DFT results

Compound; Symmetry; System; Method; HSE06 band gap of the band structure used [eV]
tetragonal AgAlCd2Te4; I-42m, No. 121; temperature: 300, bands: hse06, carriers: electrons, doping: 19; r2SCAN's bands fitted to HSE06's (without spin-orbit coupling); 1.77
monoclinic Se2TeZn3; Cc, No. 9; temperature: 900, bands: hse06, carriers: holes, doping: 19; r2SCAN's bands fitted to HSE06's (without spin-orbit coupling); 2.13
rhombohedral SbSiTe3; R-3, No. 148; temperature: 300, bands: hse06, carriers: electrons, doping: 19; r2SCAN's bands fitted to HSE06's (without spin-orbit coupling); 0.92
orthorhombic O14RaTa8; Pbam, No. 55; temperature: 600, bands: hse06, carriers: holes, doping: 19; r2SCAN's bands fitted to HSE06's (without spin-orbit coupling); 1.02